DFT results

| formula | symmetry | case | functional | mean radial shift ⟨Δr⟩ of the defect's first neighbours (negative if inward) [angstrom] | max. displacement of host atoms [angstrom] |
|---|---|---|---|---|---|
| Sr2Zn4InAl3 | P-4m2, no. 115 | neutral aluminum-on-zinc antisite (Al(Zn)) (site 1 of 3), 30-atom cell | r2SCAN | 0.060 | 0.062 |